DFT results

rigid-ion Morse (force field) run on tin dioxide, sheet, +1% in-plane uniaxial strain perpendicular to the shortest lattice vector finished: energy relative to the unstrained cell = 1.364 meV/atom, uniaxial stress, positive in tension = 1.431 N/m
PET-OMAD-S (machine-learned potential) run on Ta2HfCaO8 [P2], uniaxial ε_[001] = -2.4%, ε_⊥ = 0 finished: energy relative to the unstrained cell = 5.852 meV/atom, uniaxial stress, positive in tension = -6.449 GPa
DFT (PBEsol) run on Rb2TeO3 [C2/m], +2% biaxial strain in the (010) plane, other dimensions held finished: energy relative to the unstrained cell = 1.955 meV/atom, mean in-plane stress, positive in tension = 0.795 GPa
PET-MAD-S 1.6 (machine-learned potential) run on Ga2PAs [P3m1], +4.5% isotropic strain within the (0001) plane finished: energy relative to the unstrained cell = 40.78 meV/atom, mean in-plane stress, positive in tension = 6.308 GPa